DFT results

formula, space group, system, functional, remark, result
one tin atom on a suspended hexagonal BN single layer with one boron monovacancy, -, -, rev-vdW-DF2 on r2SCAN+rVV10 geometries, not checked against measurements; the path didn't fully converge; leaving the opening costs more, through-plane migration barrier across the sheet from the landing site 3.74 eV
Ti2InC, P63/mmc, -, DFT-r2SCAN, not checked against measurements, a-axis ρ₀λ figure of merit in the constant-mean-free-path approximation 14.5 ×10⁻¹⁶ Ω m²; c-axis ρ₀λ figure of merit in the constant-mean-free-path approximation 76.9 ×10⁻¹⁶ Ω m²; ρλ averaged over directions at constant λ 19.8 ×10⁻¹⁶ Ω m²
Ir_3 adsorbed on F-for-N substituted TiN(111) (the next N layer fully replaced by F), -, "most stable structure found, including reactions with the surface", r2SCAN+rVV10, "it reacts with the surface, and a lower structure may well be missing; an idealized termination", "shortest Ir-Ir internuclear distance in the cluster 2.54 angstrom; shortest interatomic distance to F in the surface 1.92 angstrom; Q_Bader of the cluster -0.99 e; net spin magnetization of the cluster by Hirshfeld partitioning 0.6 μ_B; cluster–support adhesion energy, E_adh (gas-phase cluster fixed in the adsorbed geometry as reference, positive for binding) 8.00 eV"
RP-phase Sr₂TiO₄, -, "(001) film clamped to the lattice of SrMoO3, space group Fmm2", r2SCAN+rVV10, not checked against measurements, O weight at the valence band maximum (VBM) 0.98; Ti contribution to the conduction band minimum 0.94
reaction Co(CH3CH(CH3)NCHCHNC(CH3)CH3)(iPr-dad)* → Co(iPr-dad)* + CH3CH(CH3)NCHCHNC(CH3)CH3* on Al/Co-terminated CoAl(110), -, "iPr-dad: 1,4-diisopropyl-1,4-diazabutadiene", harmonic transition-state theory on rev-vdW-DF2, "this method missed its lab check on barriers; the program warned about an electronic state; the barrier may be far too high, as the path may not begin at the reactant's lowest pose", log10(kf/s⁻¹) at 200 °C -3.3; log10(kf/s⁻¹) at 300 °C -0.5; log10(kf/s⁻¹) at 400 °C 1.5
AlMe3-adsorbed Si(111) slab with one Cl atom on each top Si atom, -, "coverage 0.87 per nm², reacted: split into AlC2H6Cl (with Cl from the surface, unbound) and CH3 (on Si), 1 Al-C bond opened", r2SCAN+rVV10, "not checked against measurements; counts from the monomer, though the vapour can be largely dimers; other products may be lower", "adsorption energy with surface reaction, referenced to the gas-phase molecule (exothermic negative) -1.47 eV"
"Ti-substituted Pca2₁ ZrO₂, 6.25% of cation sites", -, "polar-phase (111) in-plane lattice, ε∥ = -3%, this phase in its lowest-energy epitaxial orientation, single quasirandom Zr₃₀Ti₂O₆₄ supercell", DFT-PBEsol, not checked against measurements, total energy relative to the ferroelectric orthorhombic (Pca2_1) film -0.8 meV per formula unit
tetragonal LaCu₂Ge₂, #139, DFT-r2SCAN optimised crystal structure, r2SCAN + Boltzmann transport with a constant mean free path, not checked against measurements, "orbital MR (B ⊥ I, Bλ = 100 T nm, three-axis average) 0.96 %; orbital MR (B ⊥ I, Bλ = 1000 T nm, three-axis average) 29 %; orbital LMR at B × MFP = 100 T nm (mean of three axes) 0.56 %; orbital LMR at B × MFP = 1000 T nm (mean of three axes) 18 %"
"Sc-doped polar orthorhombic (Pca2_1) HfO₂ with Sc on 6.25% of cation sites, compensating vacancies on 1.56% and uncompensated vacancies on 3.12% of the O sites", -, "fully relaxed, single Hf₃₀Sc₂O₆₁ SQS", DFT (LDA), not checked against measurements, "bulk modulus (Voigt–Reuss–Hill average) 224 GPa; Hill average of the shear modulus, μH 108 GPa"
NH₃-mediated Si–O bond scission in the SiO₂ model cluster Si(OH)₂F-OSiH₃ in water, -, "3 additional explicit H₂O, etchant at 1 mol L⁻¹, associative reaction path", PBE0-D3(BJ)/SMD//B3LYP-D4, this method missed its lab check, largest free energy barrier at 25 °C measured from the reactants or any preceding minimum 91.9 kJ mol⁻¹; log10(k_Eyring/s⁻¹) per bond at 25 °C with 1 mol/L etchant -3.3
pair of neutral Sr and Zr atoms in vacuum, -, "lowest state found, E(AB) − E(A) − E(B)", scalar-relativistic ωB97M-V, not checked against measurements, potential energy of interaction with the atoms 1.3 Å apart 61.71 eV; potential energy of interaction with the atoms 1.4 Å apart 41.74 eV; potential energy of interaction with the atoms 1.5 Å apart 28.34 eV; potential energy of interaction with the atoms 1.6 Å apart 19.24 eV; potential energy of interaction with the atoms 1.8 Å apart 8.894 eV; potential energy of interaction with the atoms 2 Å apart 3.972 eV
bare m-HfO₂(1̄11) surface, -, "F atom (in C5HF6O2; bonded to C; F-C 1.34 Å; one of 3 alike) of reacted hexafluoroacetylacetone (enol) (split into C5HF6O2 (on Hf) and H (on O)), θ = 0.76 nm⁻²", r2SCAN ΔSCF on r2SCAN+rVV10 geometries, not checked against measurements; other products may be lower, "F 1s core-level shift vs. C-bonded F lying 1.34 Å from its non-hydrogen neighbour in gaseous Hhfac -0.93 eV; initial-state part of the F 1s shift (relative to F bonded to C in gaseous Hhfac, 1.34 Å from its heavy neighbour) 0.07 eV; final-state (screening) part of the F 1s shift (relative to F bonded to C in gaseous Hhfac, 1.34 Å from its heavy neighbour) -1.00 eV"